DFT results

Formula & Space group & Theory & Elastic Debye temperature θ$_D$ [K] \\
\hline
hexagonal SrCaCu$_4$Al$_6$ & P6/mmm & PET-OMAD-S (machine-learned potential) & 438.2 \\
monoclinic Sc$_2$IrNiPt$_2$ & C2/m & r2SCAN & 341.4 \\
tetragonal MgIrZn & I4mm & PBEsol & 332.7 \\
orthorhombic NbRu$_2$Zn & Immm & r2SCAN & 400.7 \\
orthorhombic Ba$_2$LaAcO$_4$I$_2$ & Amm2 & r2SCAN & 194.6 \\
orthorhombic Ti$_3$AlN & Cmcm & r2SCAN & 686.7 \\
orthorhombic ScInN$_2$ & Pmc2$_1$ & GAM & 424.5 \\
Si11Ge & C2 & r2SCAN & 606.9 \\
monoclinic Cs$_2$CaZn$_2$SeS$_3$ & Cm & HSE06 & 222.0 \\
orthorhombic Pt$_5$PdCo$_4$Ni$_2$ & Imm2 & PET-OMat-S (machine-learned potential) & 350.6 \\
orthorhombic IrGaGe$_2$ & Cmcm & PBEsol & 325.5 \\
monoclinic Ge$_5$S$_6$ & C2/m & PET-OMat-S (machine-learned potential) & 309.2 \\